DFT results

formula, space group, case, method, remark, result
Zn₂Ni₂NbTi, -, "(101̄0)-oriented film, thickness: approx. 15 Å", SG4, -, mean density of states in a window of roughly ±0.2 eV centred on E_F 0.747 states/eV per atom
hexagonal Zn₆La₂Ge₃, "P6̄2m, #189", "(101̄0) facet, film thickness 19.7 Å", DFT-PBEsol, -, mean density of states in a window of roughly ±0.2 eV centred on E_F 0.276 states/eV per atom
tetragonal AlZnAu₂La, "I4̄m2, #119", "(100) facet, film thickness 4.2 Å", DFT-PBEsol, -, mean density of states in a window of roughly ±0.2 eV centred on E_F 1.184 states/eV per atom
monoclinic Ni₂Pt, "C2/m, #12", -, DFT-HSE06, -, mean density of states in a window of roughly ±0.2 eV centred on E_F 0.360 states/eV per atom; degree of spin polarisation around E_F -48.98 %; largest local magnetic moment (spin contribution) 1.230 μB
ScSe5, Cmcm, "sheet, 1 layer", rVV10, doubtful, mean density of states in a window of roughly ±0.2 eV centred on E_F 0.378 states/eV per atom
BaCuCrAs2, I-4m2, "(100) surface, 6.1 Å film", DFT-HSE06, -, mean density of states in a window of roughly ±0.2 eV centred on E_F 0.207 states/eV per atom; largest local magnetic moment (spin contribution) 3.404 μB
monoclinic Au₂Ca₃Sr₄, "C2/m, #12", "(010) facet, film thickness 4.1 Å", BEEF-vdW, doubtful, mean density of states in a window of roughly ±0.2 eV centred on E_F 0.621 states/eV per atom
LaNiSi2, R-3m, "(11-20) surface, 3.9 Å film", DFT-r2SCAN, -, mean density of states in a window of roughly ±0.2 eV centred on E_F 0.873 states/eV per atom
hexagonal BiIn, "P6̄m2, #187", "(112̄0) facet, film thickness 15.4 Å", DFT-HSE06, -, mean density of states in a window of roughly ±0.2 eV centred on E_F 0.378 states/eV per atom
monoclinic AgPt₄, "C2/m, #12", "(110) facet, film thickness 7.8 Å", DFT-r2SCAN, -, mean density of states in a window of roughly ±0.2 eV centred on E_F 1.443 states/eV per atom
monoclinic Ta₂ZrHfSe₈, "C2/m, #12", "nanosheet, 1L nanosheet", r²SCAN+D3(BJ), -, mean density of states in a window of roughly ±0.2 eV centred on E_F 0.365 states/eV per atom
Ti₃Te, -, "(111)-oriented film, roughly 7 Å in thickness, outermost Ti sites occupied by Sn", HSEsol+SOC, -, mean density of states in a window of roughly ±0.2 eV centred on E_F 0.569 states/eV per atom
MgCdTe2, C2/m, -, DFT-PBEsol, -, mean density of states in a window of roughly ±0.2 eV centred on E_F 0.300 states/eV per atom
monoclinic Ru₂Ag₃LiO₆, "C2/m, #12", "(010) facet, film thickness 8.9 Å", DFT-r2SCAN, -, mean density of states in a window of roughly ±0.2 eV centred on E_F 0.295 states/eV per atom; degree of spin polarisation around E_F -39.86 %; largest local magnetic moment (spin contribution) 1.043 μB
orthorhombic Sn₂AgAu₃, "Cmcm, #63", "(100) facet, film thickness 12.0 Å", HSE12s, -, mean density of states in a window of roughly ±0.2 eV centred on E_F 0.250 states/eV per atom
FePt2Ni, I-4m2, "(100) surface, 5.6 Å film", DFT-r2SCAN, -, mean density of states in a window of roughly ±0.2 eV centred on E_F 0.975 states/eV per atom; largest local magnetic moment (spin contribution) 3.459 μB
PtCu2, I41/amd, "(001) surface, 22.3 Å film", optB88-vdW, -, mean density of states in a window of roughly ±0.2 eV centred on E_F 0.464 states/eV per atom
rhombohedral ZnPd₄Sc₂Y, "R3̄m, #166", "(112̄0) facet, film thickness 4.6 Å", DFT-HSE06, -, mean density of states in a window of roughly ±0.2 eV centred on E_F 0.525 states/eV per atom
CrIr, P4/mmm, -, TASK, "doubtful: the cells may be in different spin or electronic states, so their differences needn't come from the stated change", mean density of states in a window of roughly ±0.2 eV centred on E_F 0.771 states/eV per atom
Ti2TaGe, P4/mmm, "(110) surface, 4.7 Å film", DFT-HSE06, -, mean density of states in a window of roughly ±0.2 eV centred on E_F 0.601 states/eV per atom
tetragonal Al₅IrFe₄, "P4/mmm, #123", "(110) facet, film thickness 8.2 Å", GAM, -, mean density of states in a window of roughly ±0.2 eV centred on E_F 0.880 states/eV per atom; degree of spin polarisation around E_F -50.99 %; largest local magnetic moment (spin contribution) 2.497 μB
YSc2Al6, P6/mmm, "(10-10) surface, 6.7 Å film", DFT-PBEsol, doubtful, mean density of states in a window of roughly ±0.2 eV centred on E_F 0.720 states/eV per atom
YPdBC, P4/nmm, "(100) surface, 11.1 Å film", r²SCAN+D3(BJ), -, mean density of states in a window of roughly ±0.2 eV centred on E_F 0.209 states/eV per atom
La2InGe, Amm2, "(010) surface, 9.2 Å film", HSEsol, -, mean density of states in a window of roughly ±0.2 eV centred on E_F 0.814 states/eV per atom